Calculations on a thin (0001)-oriented layer of Pb (~12 Å thick, outermost Pb replaced by Sn) with PBEsol yield a WF of 4.19 eV.

With PBE, we obtain for the (110) MoW$_{4}$ surface (C2/m) (8.5 Å thin film) a WF of 4.40 eV.

With LDA, we obtain for the (100) surface of epsilon-Cu3Sn (Pmmn) (4.3 Å film) a WF of 4.74 eV.

With PBEsol, we obtain for the (110) surface of B2 TiRu (Pm-3m) (10.9 Å film) a WF of 4.58 eV.

With rSCAN, we obtain for Ag replacing Sn (Ag$_{Sn}$) in a sheet of GeI$_{4}$Sn (16.7% Ag doping) a WF of 6.05 eV.

Calculations on the (110) fluorite-type H$_{2}$La surface (9.9 Å thin film) with revPBE+D3(BJ) yield a WF of 1.70 eV.

With r2SCAN+D3(BJ), we obtain for a sheet of O1-CoO2 (P-3m1) (2 layers) a WF of 8.08 eV.

Calculations on the (010) CoGe$_{2}$Ni surface (Pmc2$_{1}$) (6.0 Å thin film) with rev-vdW-DF2 yield a WF of 4.60 eV.

With PW91, we obtain for the (001) N$_{5}$NbTi$_{4}$ surface (Immm) (22.8 Å thin film) a WF of 2.79 eV.

Calculations on the (10-10) CaMg$_{2}$ surface (P6$_{3}$/mmc) (10.8 Å thin film) with PBEsol yield a WF of 3.15 eV.

With PBEsol, we obtain for the (100) surface of Ba3LaAs2 (Immm) (9.3 Å film) a WF of 2.16 eV.

Calculations on the (100) PbPdSr$_{4}$ surface (Pmn2$_{1}$) (5.3 Å thin film) with r2SCAN yield a WF of 2.24 eV.